Simulation summary

## Al3Cd2MgSc6 (space group C2/m, #12)
MACE-MPA-0 (machine-learned potential) results
mean atomic volume: 20.9 Å³/atom